First-principles data

Q: What does PBEsol give for FeMn<sub>2</sub>CoAl<sub>2</sub> [#139]?
A: The average DOS within approximately ±0.4 eV of the Fermi level is 0.878 states/eV per atom, the spin polarization around the Fermi energy is 8.47 %, the arithmetic mean of the Voigt and Reuss shear moduli is 107.4 GPa, the Hill-averaged Young's modulus is 269.1 GPa, the highest zone-center phonon frequency of the computed cell is 378.4 cm⁻¹ and the maximum spin magnetic moment on a single atom is 2.311 Bohr magnetons.

Task: estimate the MS-PBEl result for Y<sub>2</sub>PtGa [#38].
Answer: average DOS within approximately ±0.4 eV of the Fermi level 0.755 states/eV per atom

Task: estimate the r²SCAN-L result for Cu<sub>2</sub>ZrTe<sub>3</sub> [#12] (under 4 GPa pressure).
Answer: average DOS within approximately ±0.4 eV of the Fermi level 0.119 states/eV per atom

Task: estimate the LDA result for BaMnCoP<sub>2</sub> [#119].
Answer: average DOS within approximately ±0.4 eV of the Fermi level 0.631 states/eV per atom

Task: estimate the EV93 result for NbS<sub>2</sub> [#12].
Answer: average DOS within approximately ±0.4 eV of the Fermi level 0.521 states/eV per atom

Task: estimate the r2SCAN result for MoAs [#187].
Answer: average DOS within approximately ±0.4 eV of the Fermi level 0.446 states/eV per atom and highest zone-center phonon frequency of the computed cell 297.7 cm⁻¹

Q: What does optB86b-vdW give for layered LiMoO<sub>2</sub> [#166]?
A: The average DOS within approximately ±0.4 eV of the Fermi level is 0.248 states/eV per atom.

Q: What does rev-vdW-DF2 give for Sc<sub>4</sub>ZnCd<sub>3</sub>Sn<sub>4</sub> [#44]?
A: The average DOS within approximately ±0.4 eV of the Fermi level is 0.474 states/eV per atom.